Li3CrMo2O6 (C2/m)
functional: vdW-DF-cx
remark: not the ground state
near-Fermi-level density of states (DOS, window half-width ≈ 0.4 eV): 0.213 states/eV per atom
spin polarization around the Fermi energy: -16.34 %
largest atomic spin magnetic moment: 1.870 μ_B

Sr2Au3Si (Pmm2)
functional: HSE06
near-Fermi-level density of states (DOS, window half-width ≈ 0.4 eV): 0.359 states/eV per atom

TaNb2Si3C6 (P3m1), using the TaTi2Si3C6 cell parameters
functional: HSE06
near-Fermi-level density of states (DOS, window half-width ≈ 0.4 eV): 0.227 states/eV per atom

Hf2ZrVZn2Ga2 (C222)
functional: SOGGA
near-Fermi-level density of states (DOS, window half-width ≈ 0.4 eV): 0.684 states/eV per atom

Ti2Te5Se (Pm)
functional: r2SCAN+D3(BJ)
near-Fermi-level density of states (DOS, window half-width ≈ 0.4 eV): 0.306 states/eV per atom
Γ-point frequency of the computational cell's topmost phonon branch: 278.6 cm-1
mixing enthalpy with respect to P21/m TiSe3 and P21/m TiTe3: 2.929 meV/atom

FePtPdCu (F222)
functional: LDA
near-Fermi-level density of states (DOS, window half-width ≈ 0.4 eV): 0.712 states/eV per atom
spin polarization around the Fermi energy: -50.37 %
largest atomic spin magnetic moment: 3.058 μ_B

Ge3TaC (Pm-3m)
functional: r2SCAN
near-Fermi-level density of states (DOS, window half-width ≈ 0.4 eV): 0.695 states/eV per atom
Γ-point frequency of the computational cell's topmost phonon branch: 356.5 cm-1

Sc4Zn3CdSn4 (Imm2)
functional: HSEsol
near-Fermi-level density of states (DOS, window half-width ≈ 0.4 eV): 0.334 states/eV per atom